Computed values

## Cd2PbO4 [Pbam]
optPBE-vdW results
density of states within about 0.4 eV of the Fermi energy: 0.405 states/eV per atom

## Rh5TlAl4 [P4/mmm]
HSE03 results
calculated VBM–CBM gap: 0.0 eV

## TaPb2 [Fddd], +3% uniaxial strain along [010]
DFT (r2SCAN) results
density of states within about 0.4 eV of the Fermi energy: 0.525 states/eV per atom
E_strain: 7.796 meV per atom
σ_uniaxial (tensile > 0): 3.167 GPa

## MnBiNO [P4/nmm], at 12 GPa
BLYP results
density of states within about 0.2 eV of the Fermi energy: 0.918 states/eV per atom
spin polarization P close to the Fermi level: 9.88 %
largest on-site spin moment: 1.854 μB

## B5AlSb3As3 [P3m1]
DFT (PBEsol) results
ρ: 5.483 g/cm3
average distance from each atom to its closest neighbor: 2.172 Å
lattice parameter along the a axis: 3.545 Å
c lattice constant: 18.68 Å
average distance from the B site to its 4 nearest neighbors: 2.166 Å

## CTe2 [R-3c]
MACE-MPA-0+D3(BJ) (machine-learned potential) results
remark: doubtful: it relaxed to a cell whose proportions differ from the given one's by over 8%
formation energy from the elements: 1.2 eV atom⁻¹

## Sn2ZrSe5Te [P3m1]
r2SCAN+rVV10 results
formation energy from the elements: -0.7 eV atom⁻¹

## Mg3Zn3S4Se2 [P3m1], uniaxial strain ε = -1% along [1-100]
PET-MAD-S 1.6 (machine-learned potential) results
E_strain: 0.495 meV per atom
σ_uniaxial (tensile > 0): -0.700 GPa

## NbRuIr2 [P4/mmm]
DFT (PBEsol) results
remark: doubtful: differences from other cells or methods may come from unequal k-meshes, smearings or other settings
G_Hill: 192.6 GPa
Hill-averaged Young's modulus: 484.5 GPa
elastic stiffness c11: 497.1 GPa
elastic stiffness c12: 251.0 GPa
elastic stiffness c13: 247.6 GPa
elastic stiffness c33: 511.1 GPa

## CuC2N3 [Cmcm]
DD-RSH-CAM results
photon energy at which the absorption coefficient reaches 10 μm⁻¹: 5.105 eV
power reflection coefficient at 589 nm: 10.74 %
index of refraction at 589 nm: 1.975
optical extinction coefficient at a wavelength of 589 nm: 0.000
index of refraction at 193 nm: 2.195
optical extinction coefficient at a wavelength of 193 nm: 0.957

## BaLaTi2N5 [P4/mmm]
DFT (r2SCAN) results
calculated VBM–CBM gap: 0.0 eV

## Nb3CrC3 [R3m], -0.75% biaxial strain in the (0001) plane
DFT (r2SCAN) results
lattice parameter along the a axis: 3.074 Å
c lattice constant: 29.36 Å
ρ: 7.602 g/cm3
average distance from each atom to its closest neighbor: 2.129 Å
shortest Nb–neighbor distance in the first coordination shell: 2.160 Å
maximum first-shell bond length around niobium: 2.255 Å